Calculated properties

hybrid DFT (HSE06) gives Ge at the As position (Ge_As) in trigonal BaHfAs2O8 [P-3] (1 in 6) (remark: doubtful: it includes the strain energy of another functional's geometry) a substitution energy E_sub of 1.33 eV. DFT (LDA) predicts that Y2Ga2S [C2/m] has a theoretical VBM–CBM gap of 0.00 eV.